Calculations on an O atom (bonded to 3 In at 2.04 Å) in amorphous indium gallium oxide with an atomic In:Ga ratio of 3:1 (quenched sample no. 1, free of defects) with r2SCAN (remark: such values missed their lab check; a learned potential made the glass) yield a quadrupole coupling C_Q of ¹⁷O of 4.75 MHz and a field-gradient asymmetry η of 0.56.
Calculations on TiSi2 (Cmcm, orthorhombic) with PBEsol + defect scattering theory (remark: not checked against measurements) yield a residual resistivity per at.% of excess Si (dilute limit, with Ti vacancy as the compensating defect) of 120 μΩ cm.
Calculations on an unsupported (0001) film with a thickness of 0.48 nm, made of MoP (P-6m2, hexagonal) (3-layer slab, P-terminated on both sides) with PBEsol on rescaled r2SCAN geometries (remark: a lower magnetic state may have been missed) yield a density of states at the Fermi level of 1.28 states/(eV atom).
Calculations on an In atom (bonded to 6 O at 2.06 to 2.34 Å; 5.2 Å into the amorphous InGa3Zn2O8 from the interface) in a stack of amorphous Al2O3 on amorphous InGa3Zn2O8 with HSE06 (remark: one small model of the interface) yield an intrinsic-atomic-orbital (IAO) charge of In (ground state) of 1.24 e.
Calculations on the reaction WH2Cp2* → WH2(Cp)* + (Cp)* on W(110) with rev-vdW-DF2 (remark: the barrier may be too low, as DFT didn't follow the whole path; the barrier may be far too high, as the path may not begin at the reactant's lowest pose; it probably has a faster way to split) yield a W-C distance in the transition state (breaking bond) of 2.75 Å, a magnitude of the transition state's imaginary frequency (rigid slab) of 48 cm-1, a net Bader charge on the adsorbate in the transition state of -1.64 e and a zero-point correction to the forward barrier of -0.04 eV.
Calculations on an O vacancy in an O-enriched stack of amorphous Al2O3 between W(110) electrodes, 6.2 extra O per nm² (interface #1, 3.8 Å from the electrode's outermost atomic layer, in amorphous Al2O3, CN = 3 (Al), 8.8×10¹³/cm²) with HSE06 (remark: one site in one model; only metastable here; unstable Bader basins) yield a number of Bader electrons that the electrode gains from the defect of 0.81.
With HSE06 on r2SCAN geometries, we obtain for a Zn atom (bonded to 4 O; 3.82 Å from the defect) at an O vacancy holding two H (charge +2; as one H on metal and a hydroxyl; the missing O was bonded to 3 In; nearest metals In at 2.0 Å, In at 2.3 Å, In at 2.6 Å, In at 2.9 Å and In at 3.3 Å) in amorphous 5:1:6 indium-gallium-zinc oxide (remark: such values missed their lab check; a learned potential made the glass) a quadrupole coupling C_Q of ⁶⁷Zn of 17.2 MHz.
Calculations on substitutional Ir on the Pd site in amorphous Pd80Si20 (average over sites) with r2SCAN (remark: not checked against measurements; a learned potential made the glass) yield a substitution energy (against bulk Ir and bulk Pd) of 0.80 eV.
With r2SCAN, we obtain for the Σ29 (520)[001] symmetric tilt grain boundary in CsCl-type IrAl a radius of the largest interstitial hole, to the nearest nucleus of 2.23 Å.
With DD-r2SCAN, we obtain for a B dopant on a Ga site neighboring a Ga vacancy (BGa–VGa) in hexagonal GaN (total spin moment of 2 μB in the -1 charge state and 1 μB in the -2 charge state) (remark: such values missed their lab check) a vertical emission energy if radiative (electron capture at charge -1) of 0.90 eV, a vertical photoionization energy (electron release from charge -2) of 2.15 eV, a vertical emission energy if radiative (hole capture at charge -2) of 1.54 eV and a vertical photoionization energy (hole release from charge -1) of 2.79 eV.
With HSE06 ΔSCF on r2SCAN+rVV10 geometries, we obtain for a surface O atom (bonded to 3 Hf, and to Hf of the adsorbate; 1.1 Å below the adsorbate-free surface's top heavy atom) beside the adsorbed product of the step O-H* + HfCp(NMe2)3 → O-Hf(C5H5)(NMe2)2* + HNMe2 on hydroxyl-covered monoclinic HfO2(-111) with OH densities of 2.3 nm⁻² (terminal) and 2.3 nm⁻² (bridging) (surface concentration Γ = 0.76 nm⁻²) (remark: its lab check passed, but had no case like this; the product may have lower forms) a core-level O 1s binding energy (from the vacuum level of the adsorbate-free surface, calibrated to one measured line) of 535.15 eV and a core-level O 1s binding-energy shift (relative to the substrate's own line) of -0.04 eV.
Calculations on the GeH2F + Cl⁺ dissociation channel of isolated GeH2FCl⁺ with ωB97M-V//ωB97X-D3(BJ) (remark: not checked against measurements) yield a dissociation energy at 0 K of 5.70 eV.
Calculations on F⁻-mediated splitting of Zr(OH)2F-OZr(OH)3 (ZrO2 model cluster) at its Zr–O bond under aqueous conditions (3 additional explicit H₂O, etchant at 1 mol L⁻¹, path starting with binding of the new group at the metal center) with ωB97M-V/SMD//B3LYP-D4 (remark: this method missed its lab check; the metal has fewer neighbors than in many solids, so may react far more easily than its film; the metal may hold too few waters; ωB97M-V's barriers on metals are below measured ones; forms with a further bridge, which can be much lower, were left out) yield a Gibbs energy barrier at 25 °C (largest rise from the reactants or any minimum reached first) of 56.5 kJ/mol and a log10 of the Eyring rate per bond in s⁻¹ (25 °C, 1 mol/L of etchant) of 2.9.
Calculations on monoclinic P21/c ZrO2 with 18.8% cation-site Er doping and 4.69% of O sites vacant for charge compensation (zero external stress, random alloy modelled by one Zr26Er6O61 SQS) with LDA yield a mean static permittivity (at fixed strain) of 18.3, a lowest principal static permittivity (at fixed strain) of 16.3, a middle principal static permittivity (at fixed strain) of 18.7 and a highest principal static permittivity (at fixed strain) of 20.0.
Calculations on the product complex of the gas-phase reaction CoCp(CO)2 + Si(CH3)(OSiH3)3 → Co(CH3)(CO)2 + Si(OSiH3)3(cyclo[CHCHCHCHCH]) (singlet; second reactant: a molecular model of a methyl; surface modeled: a low-k organosilicate) with r2SCAN-D4//ωB97X-D3(BJ) (remark: not checked against measurements) yield an enthalpy at 298 K relative to the separated reactants of 120.7 kJ/mol.
With PBE0-D3(BJ), we obtain for the gas-phase reaction GaH3 + H2S → GaH2(SH) + H2 a magnitude of the transition state's imaginary frequency of 1103 cm-1, a S-H distance in the transition state (breaking bond) of 1.636 Å, a Ga-H distance in the transition state (breaking bond) of 1.716 Å, a H-H distance in the transition state (forming bond) of 1.111 Å and a Ga-S distance in the transition state (forming bond) of 2.469 Å.